ordered Si0.5Ge0.5 [P-4m2] / r2SCAN meta-GGA / unit-cell edge length a 3.924 Å / unit cell dimension c 11.10 Å / ρ 3.914 g/cc / mean nearest-neighbor separation 2.391 Å
Cu2ZnHfS4 [I-42m], +0.8% biaxial strain in the (001) plane / r2SCAN meta-GGA / unit-cell edge length a 5.494 Å / unit cell dimension c 10.50 Å / ρ 5.231 g/cc / mean nearest-neighbor separation 2.329 Å / shortest center-to-vertex distance in the S coordination polyhedron 2.312 Å / largest S–ligand distance in the first coordination shell 2.412 Å
VHfI6 [C2/m], (0001) biaxial strain, ε = +1.5% / r2SCAN+D3(BJ) / unit-cell edge length a 7.322 Å / lattice constant b 12.68 Å / unit cell dimension c 6.694 Å / ρ 5.294 g/cc / mean nearest-neighbor separation 2.831 Å / shortest center-to-vertex distance in the Hf coordination polyhedron 2.843 Å
Co2In3 [P-3m1] / r2SCAN meta-GGA / unit-cell edge length a 4.402 Å / unit cell dimension c 5.315 Å / ρ 8.606 g/cc / mean nearest-neighbor separation 2.630 Å
Al4NP2As [Pmm2], ε_[001] = +1%, uniaxial / r2SCAN meta-GGA / unit-cell edge length a 3.718 Å / lattice constant b 3.721 Å / unit cell dimension c 10.39 Å / ρ 2.989 g/cc / mean nearest-neighbor separation 2.235 Å / shortest center-to-vertex distance in the As coordination polyhedron 2.392 Å
ordered AlAs0.5Sb0.5 [P-4m2], (001) biaxial strain, ε = -1.2% / r2SCAN meta-GGA / unit-cell edge length a 4.142 Å / unit cell dimension c 6.002 Å / ρ 4.042 g/cc / mean nearest-neighbor separation 2.525 Å / shortest center-to-vertex distance in the Sb coordination polyhedron 2.627 Å / largest Sb–ligand distance in the first coordination shell 2.627 Å
kesterite ZnCu2GeTe4 / r2SCAN meta-GGA / unit-cell edge length a 6.023 Å / unit cell dimension c 11.99 Å / ρ 5.922 g/cc / mean nearest-neighbor separation 2.580 Å / shortest center-to-vertex distance in the Te coordination polyhedron 2.555 Å / largest Te–ligand distance in the first coordination shell 2.646 Å [measured: ZnCu2GeTe4 (stannite, I-42m): density 6.067 g/cm³ (300 K, X-ray)]
NiAs-type BiRh [P63/mmc] / DFT (PBEsol) / unit-cell edge length a 4.114 Å / unit cell dimension c 5.634 Å / ρ 12.55 g/cc / mean nearest-neighbor separation 2.761 Å [measured: a = 4.094, c = 5.663 Å (B8_1 (NiAs type)), density 12.5 g/cm³ (X-ray)]